At the HSE06 ΔSCF on r²SCAN geometries level, a Zn atom (neighbours O at 2.06, 2.07, 2.10 and 2.22 Å; H at 1.72 Å; nearest metal Zn at 3.02 Å; 1.72 Å from the defect) at interstitial H (charge -1; as H on metal; nearest metals Zn at 1.7 Å, In at 2.0 Å, In at 3.0 Å, Zn at 3.1 Å and In at 3.5 Å) in amorphous In-Ga-Zn-O (In:Ga:Zn = 5:1:3) (remark: not checked against measurements; a learned potential made the glass; usually not the lowest form at this charge; without the cell's charged background, about 0.2 eV higher per unit of positive charge) shows a Zn 2p core-level shift (CLS) from the mean Zn binding energy in the pristine film of -0.34 eV. According to LAK ΔSCF on r²SCAN geometries, a Zn atom (with a share of the trapped electrons; neighbours O at 1.88, 1.99 and 2.09 Å; nearest metal Zn at 2.49 Å; 1.83 Å from the defect) at an O vacancy (charge 0; the missing O was bonded to 1 Ga and 3 Zn; nearest metals Zn at 1.3 Å, Zn at 1.6 Å, Zn at 1.8 Å, Ga at 2.3 Å and Zn at 3.3 Å) in non-crystalline Ga-Zn oxide of metal composition Ga:Zn = 1:5 (remark: not checked against measurements; a learned potential made the glass) has a Zn 2p core-level shift (CLS) from the mean Zn binding energy in the pristine film of -0.28 eV. At the r²SCAN ΔSCF level, a Zn atom (neighbours O at 1.85, 1.93, 2.06 and 2.16 Å; nearest metal In at 2.98 Å; 2.73 Å from the defect) at interstitial H (charge +1; as a hydroxyl; nearest metals Zn at 2.6 Å, Zn at 2.6 Å, Zn at 2.7 Å, In at 2.9 Å and Ga at 3.1 Å) in a-InGaZnO4 (cooling rate 270 K/ps) (remark: not checked against measurements; a learned potential made the glass; without the cell's charged background, about 0.2 eV higher per unit of positive charge) shows a Zn 2p core-level shift (CLS) from the mean Zn binding energy in the pristine film of 0.23 eV. According to LAK ΔSCF on r²SCAN geometries, a Zn atom (neighbours O at 1.98, 2.02, 2.03, 2.10 and 2.25 Å; nearest metal Zn at 2.92 Å) in amorphous In-Ga-Zn-O (In:Ga:Zn = 5:1:6) (quenched, defect-free, sample ID 1) (remark: not checked against measurements; a learned potential made the glass) has a Zn 2p core-level shift (CLS) from the mean Zn binding energy in the pristine film of -0.19 eV. At the HSE06 ΔSCF on r²SCAN geometries level, a Zn atom (neighbours O at 1.96, 2.02 and 2.03 Å; H at 1.66 Å; nearest metal Zn at 2.83 Å; 1.66 Å from the defect) at an O vacancy holding one H (charge +1; as H on metal; the missing O was bonded to 4 Zn; nearest metals Zn at 2.0 Å, Zn at 2.1 Å, Zn at 2.2 Å, Zn at 2.6 Å and Zn at 3.6 Å) in non-crystalline In-Zn oxide of metal composition In:Zn = 1:5 (remark: not checked against measurements; a learned potential made the glass; includes a lasting rearrangement of the glass; without the cell's charged background, about 0.2 eV higher per unit of positive charge) shows a Zn 2p core-level shift (CLS) from the mean Zn binding energy in the pristine film of 0.32 eV. At the HSE06 ΔSCF on r²SCAN geometries level, a Zn atom (with a share of the trapped electrons; neighbours O at 1.94 and 2.10 Å; nearest metal Zn at 2.40 Å; 4.4 Å from the defect) at an O vacancy holding one H (charge -1; as H on metal; the missing O was bonded to 2 In and 2 Zn; nearest metals Zn at 1.8 Å, In at 2.0 Å, In at 2.3 Å, Zn at 2.4 Å and Zn at 3.3 Å) in non-crystalline In-Zn oxide of metal composition In:Zn = 1:3 (remark: not checked against measurements; a learned potential made the glass; it may ionize in a larger cell; metals trap two of the electrons, and in HSE06 such forms are almost never as stable as charge +1; without the cell's charged background, about 0.2 eV higher per unit of positive charge) shows a Zn 2p core-level shift (CLS) from the mean Zn binding energy in the pristine film of 0.11 eV. According to LAK ΔSCF on r²SCAN geometries, a Zn atom (neighbours O at 1.94, 1.97 and 2.03 Å; H at 1.67 Å; nearest metal Zn at 2.78 Å; 1.67 Å from the defect) at an O vacancy holding two H (charge +2; as one H on metal and a hydroxyl; the missing O was bonded to 4 Zn; nearest metals Zn at 2.0 Å, Zn at 2.3 Å, Zn at 2.3 Å, Zn at 2.3 Å and Zn at 3.5 Å) in amorphous In-Ga-Zn-O (In:Ga:Zn = 1:1:4) (remark: not checked against measurements; a learned potential made the glass; without the cell's charged background, about 0.2 eV higher per unit of positive charge) has a Zn 2p core-level shift (CLS) from the mean Zn binding energy in the pristine film of 0.27 eV. At the HSE06 ΔSCF on r²SCAN geometries level, a Zn atom (neighbours O at 1.92, 1.92 and 2.05 Å; H at 1.63 Å; nearest metal Zn at 2.60 Å; 1.63 Å from the defect) at an O vacancy holding one H (charge -1; as H on metal; the missing O was bonded to 4 Zn; nearest metals Zn at 1.6 Å, Zn at 1.8 Å, Zn at 1.9 Å, Zn at 2.1 Å and Zn at 2.9 Å) in non-crystalline Ga-Zn oxide of metal composition Ga:Zn = 1:2 (remark: not checked against measurements; a learned potential made the glass; it may ionize in a larger cell; metals trap two of the electrons, and in HSE06 such forms are almost never as stable as charge +1; without the cell's charged background, about 0.2 eV higher per unit of positive charge) shows a Zn 2p core-level shift (CLS) from the mean Zn binding energy in the pristine film of -0.17 eV. At the HSE06 ΔSCF on r²SCAN geometries level, a Zn atom (neighbours O at 1.95, 1.99, 2.01 and 2.19 Å; nearest metal Zn at 2.77 Å; 2.56 Å from the defect) at an O vacancy (charge +2; the missing O was bonded to 2 In, 1 Ga and 1 Zn; nearest metals Ga at 2.0 Å, In at 2.1 Å, In at 2.5 Å, Zn at 2.6 Å and Zn at 3.2 Å) in amorphous In-Ga-Zn-O (In:Ga:Zn = 4:2:3) (remark: not checked against measurements; a learned potential made the glass; without the cell's charged background, about 0.2 eV higher per unit of positive charge) shows a Zn 2p core-level shift (CLS) from the mean Zn binding energy in the pristine film of 1.00 eV. According to HSE06 ΔSCF on r²SCAN geometries, a Zn atom (neighbours O at 1.91, 1.97, 2.07 and 2.08 Å; nearest metal Zn at 2.89 Å; 2.45 Å from the defect) at interstitial H (charge +1; as a hydroxyl; nearest metals Zn at 2.5 Å, Zn at 2.6 Å, Zn at 2.6 Å, Zn at 2.7 Å and Zn at 2.7 Å) in non-crystalline In-Zn oxide of metal composition In:Zn = 1:1 (remark: not checked against measurements; a learned potential made the glass; the structure isn't a minimum in HSE06; includes a lasting rearrangement of the glass; without the cell's charged background, about 0.2 eV higher per unit of positive charge) has a Zn 2p core-level shift (CLS) from the mean Zn binding energy in the pristine film of 0.24 eV. At the r²SCAN ΔSCF on HSE06 geometries level, a Zn atom (bonded to 4 O at 1.95 to 2.06 Å; 3.2 Å from the defect's centre; 1.8 Å into the amorphous InGaZn4O7 from the interface) at an O vacancy with added 2 H (charge +4; 1.2 Å into the amorphous InGaZn4O7 from the interface) in a stack of amorphous HfO2 on amorphous InGaZn4O7 (remark: atoms' shifts narrowly missed their lab check; one small model of the interface; includes a wider rearrangement of the stack; the passivant doesn't stay bonded at the defect) shows a defect-induced shift in the Zn 2p binding energy of the same atom of 0.78 eV. According to r²SCAN ΔSCF on HSE06 geometries, a Zn atom (bonded to 3 O at 1.84 to 2.07 Å and 1 N at 1.92 Å; bonded to the added N; 1.9 Å into the amorphous In3GaZn2O8 from the interface) at N on O's site with added H (charge +3; spin moment 1 μB; 1.8 Å into the amorphous In3GaZn2O8 from the interface) in a stack of amorphous In3GaZn2O8 with an amorphous HfO2 overlayer (remark: atoms' shifts narrowly missed their lab check; one small model of the interface; the mean of any spin-split line; includes a wider rearrangement of the stack; atoms move off their sites; a lower structure may be missing) has a ΔBE(Zn 2p) vs. the interior mean of defect-free amorphous In3GaZn2O8 of 0.23 eV. At the r²SCAN ΔSCF level, a Zn atom (neighbours O at 1.89, 1.97 and 2.07 Å; H at 1.62 Å; nearest metal Zn at 2.62 Å; 1.62 Å from the defect) at an O vacancy holding two H (charge 0; as two H on metals; the missing O was bonded to 2 In, 1 Ga and 1 Zn; nearest metals In at 2.1 Å, In at 2.1 Å, Ga at 2.3 Å, Zn at 2.8 Å and Ga at 3.3 Å) in amorphous In-Ga-Zn-O (In:Ga:Zn = 3:1:2) (remark: not checked against measurements; a learned potential made the glass; includes a lasting rearrangement of the glass) shows a Zn 2p core-level shift (CLS) from the mean Zn binding energy in the pristine film of -0.30 eV. At the r²SCAN ΔSCF level, a Zn atom (neighbours O at 1.95, 2.07, 2.28 and 2.48 Å; H at 1.59 Å; nearest metal Zn at 3.13 Å; 1.59 Å from the defect) at interstitial H (charge -1; as H on metal; nearest metals Zn at 1.6 Å, Ga at 2.6 Å, Zn at 2.6 Å, Zn at 3.0 Å and Ga at 3.1 Å) in amorphous Ga-Zn oxide (Ga:Zn = 1:1) (remark: not checked against measurements; a learned potential made the glass; usually not the lowest form at this charge; without the cell's charged background, about 0.2 eV higher per unit of positive charge) shows a Zn 2p core-level shift (CLS) from the mean Zn binding energy in the pristine film of -0.28 eV. At the HSE06 ΔSCF on r²SCAN geometries level, a Zn atom (with a share of the trapped electrons; neighbours O at 2.00, 2.02 and 2.14 Å; nearest metal Ga at 2.45 Å; 2.73 Å from the defect) at interstitial H (charge -1; as a hydroxyl; nearest metals Ga at 2.5 Å, Ga at 2.6 Å, Ga at 2.6 Å, Ga at 2.6 Å and In at 2.6 Å) in amorphous In-Ga-Zn oxide (In:Ga:Zn = 1:2:1) (remark: not checked against measurements; a learned potential made the glass; metals trap two of the electrons, and in HSE06 such forms are almost never as stable as charge +1; without the cell's charged background, about 0.2 eV higher per unit of positive charge) shows a Zn 2p core-level shift (CLS) from the mean Zn binding energy in the pristine film of -0.39 eV. At the LAK ΔSCF on r²SCAN geometries level, a Zn atom (with a share of the trapped electrons; neighbours O at 1.92, 1.92 and 1.98 Å; nearest metal Ga at 2.51 Å; 4.36 Å from the defect) at an O vacancy holding one H (charge -1; as H on metal; the missing O was bonded to 2 In, 1 Ga and 1 Zn; nearest metals In at 2.0 Å, In at 2.2 Å, Ga at 2.2 Å, Zn at 2.3 Å and Ga at 3.5 Å) in amorphous In-Ga-Zn oxide (In:Ga:Zn = 1:3:2) (remark: not checked against measurements; a learned potential made the glass; metals trap two of the electrons, and in HSE06 such forms are almost never as stable as charge +1; without the cell's charged background, about 0.2 eV higher per unit of positive charge) shows a Zn 2p core-level shift (CLS) from the mean Zn binding energy in the pristine film of 0.19 eV. At the HSE06 ΔSCF on r²SCAN geometries level, a Zn atom (neighbours O at 2.05, 2.09, 2.10, 2.18 and 2.20 Å; nearest metal Zn at 3.00 Å) in amorphous In-Ga-Zn-O (In:Ga:Zn = 2:1:2) (quenched, defect-free, sample ID 2) (remark: not checked against measurements; a learned potential made the glass) shows a Zn 2p core-level shift (CLS) from the mean Zn binding energy in the pristine film of 0.40 eV.